compound & symmetry & case & method & result \\
\hline
zirconium titanium niobium nitride ZrTi$_{3}$Nb$_{2}$N$_{6}$ & P4/mmm & +4.5% uniaxial strain along [100], other dimensions held & DFT (r2SCAN) & mean nearest-neighbour distance 2.127 Å; minimum first-shell coordination distance d$_{min}$ of Nb 2.129 Å; maximum distance from Nb to its first-shell neighbors 2.331 Å \\
L11 PdPt & - & +4.5% shear strain between [11-20] and [0001] & DFT (LDA) & mean nearest-neighbour distance 2.690 Å; minimum first-shell coordination distance d$_{min}$ of Pd 2.690 Å; maximum distance from Pd to its first-shell neighbors 2.790 Å \\
MgLa2Ge2 & P4/mbm & on the lattice of MgY2Ge2 & DFT (PBEsol) & mean nearest-neighbour distance 2.728 Å; mean distance d$_{avg}$ of the 15 nearest atoms from the La site 3.340 Å \\
vanadium hydride VH$_{2}$ & Fm-3m & on the lattice of TiH2 & DFT (PBEsol) & mean nearest-neighbour distance 1.895 Å; mean distance d$_{avg}$ of the 8 nearest atoms from the V site 1.895 Å \\
ZrTaSe2Te2 & P-6m2 & on the lattice of WTaSe2Te2 & rev-vdW-DF2 & mean nearest-neighbour distance 2.750 Å; mean distance d$_{avg}$ of the 6 nearest atoms from the Zr site 2.892 Å \\
cobalt nickel silicide CoNi$_{3}$Si$_{8}$ & Pm-3m & +2.25% shear strain between [001] and [110] & DFT (PBE) & mean nearest-neighbour distance 2.325 Å; minimum first-shell coordination distance d$_{min}$ of Co 2.311 Å; maximum distance from Co to its first-shell neighbors 2.336 Å \\
CdHgO2 & P4/mmm & +2.4% biaxial strain in the (001) plane, other dimensions held & DFT (PBE) & mean nearest-neighbour distance 2.415 Å; minimum first-shell coordination distance d$_{min}$ of O 2.415 Å; maximum distance from O to its first-shell neighbors 2.488 Å \\
strontium hafnium titanium oxide Sr$_{3}$HfTiO$_{7}$ & I4mm & +2.4% uniaxial strain along [100], other dimensions held & DFT (PBEsol) & mean nearest-neighbour distance 2.131 Å; minimum first-shell coordination distance d$_{min}$ of Ti 1.909 Å; maximum distance from Ti to its first-shell neighbors 2.052 Å \\
spinel CdGa2O4 & Fd-3m & +2% uniaxial strain along [110], other dimensions held & DFT (PBE) & mean nearest-neighbour distance 2.063 Å; minimum first-shell coordination distance d$_{min}$ of Ga 2.042 Å; maximum distance from Ga to its first-shell neighbors 2.061 Å \\
RuCuAl2 & P4/mmm & -3% biaxial strain in the (100) plane, other dimensions held & DFT (PBE) & mean nearest-neighbour distance 2.541 Å; minimum first-shell coordination distance d$_{min}$ of Al 2.533 Å; maximum distance from Al to its first-shell neighbors 3.069 Å \\
Mn$_{2}$PBr & Cm & on the lattice of Mn2PCl & DFT (PBE) & mean nearest-neighbour distance 2.367 Å; mean distance d$_{avg}$ of the 3 nearest atoms from the Br site 2.585 Å \\
LiMnSeTe & Cm & +3% uniaxial strain along [100], other dimensions held & DFT (PBEsol) & mean nearest-neighbour distance 2.530 Å; minimum first-shell coordination distance d$_{min}$ of Se 2.456 Å; maximum distance from Se to its first-shell neighbors 2.562 Å \\
V2O5 & C2/c & on the lattice of Ta2O5 & DFT (r2SCAN) & mean nearest-neighbour distance 1.696 Å; mean distance d$_{avg}$ of the 6 nearest atoms from the V site 2.007 Å \\
SnGe$_{3}$Se$_{3}$Te & Pm & +5.4% shear strain between [100] and [010] & rev-vdW-DF2 & mean nearest-neighbour distance 2.630 Å; minimum first-shell coordination distance d$_{min}$ of Te 2.781 Å; maximum distance from Te to its first-shell neighbors 3.374 Å \\
Si$_{2}$GeSn & P-4m2 & +1% biaxial strain in the (110) plane, other dimensions held & DFT (r2SCAN) & mean nearest-neighbour distance 2.491 Å; minimum first-shell coordination distance d$_{min}$ of Sn 2.584 Å; maximum distance from Sn to its first-shell neighbors 2.584 Å \\
hexagonal VSi$_{2}$ & - & -4.5% uniaxial strain along [11-20], other dimensions held & DFT (PBE) & mean nearest-neighbour distance 2.472 Å; minimum first-shell coordination distance d$_{min}$ of V 2.486 Å; maximum distance from V to its first-shell neighbors 2.674 Å \\
RuNiAl2 & P4/mmm & -3% biaxial strain in the (001) plane, other dimensions held & DFT (PBEsol) & mean nearest-neighbour distance 2.477 Å; minimum first-shell coordination distance d$_{min}$ of Ru 2.497 Å; maximum distance from Ru to its first-shell neighbors 2.882 Å \\
Ce$_{2}$GaSb$_{4}$As & I4mm & -3.6% biaxial strain in the (001) plane, other dimensions held & DFT (r2SCAN) & mean nearest-neighbour distance 3.022 Å; minimum first-shell coordination distance d$_{min}$ of As 3.021 Å; maximum distance from As to its first-shell neighbors 3.414 Å \\
Ga$_{2}$NAs & P-4m2 & +1.5% shear strain between [001] and [110] & DFT (PBE) & mean nearest-neighbour distance 2.163 Å; minimum first-shell coordination distance d$_{min}$ of Ga 2.087 Å; maximum distance from Ga to its first-shell neighbors 2.093 Å \\
lithium hafnium tungsten oxide Li$_{2}$HfWO$_{6}$ & R3 & +1.5% shear strain between [0001] and [1-100] & DFT (PBE) & mean nearest-neighbour distance 1.962 Å; minimum first-shell coordination distance d$_{min}$ of O 1.880 Å; maximum distance from O to its first-shell neighbors 2.402 Å \\
GeSiO$_{4}$ & C2 & on the lattice of SnSiO4 & DFT (PBEsol) & mean nearest-neighbour distance 1.659 Å; mean distance d$_{avg}$ of the 4 nearest atoms from the Ge site 1.744 Å \\
tungsten molybdenum oxide WMoO$_{6}$ & P2$_{1}$ & +2.4% biaxial strain in the (001) plane, other dimensions held & DFT (PBEsol) & mean nearest-neighbour distance 1.775 Å; minimum first-shell coordination distance d$_{min}$ of O 1.728 Å; maximum distance from O to its first-shell neighbors 2.017 Å \\
Hf$_{5}$C$_{2}$N$_{3}$ & I4/mmm & +2.4% uniaxial strain along [001], other dimensions held & DFT (PBEsol) & mean nearest-neighbour distance 2.267 Å; minimum first-shell coordination distance d$_{min}$ of C 2.266 Å; maximum distance from C to its first-shell neighbors 2.350 Å \\
MgSnO2 & P21/m & +2.4% shear strain between [001] and [010] & r²SCAN+D3(BJ) & mean nearest-neighbour distance 2.022 Å; minimum first-shell coordination distance d$_{min}$ of Mg 1.979 Å; maximum distance from Mg to its first-shell neighbors 2.006 Å \\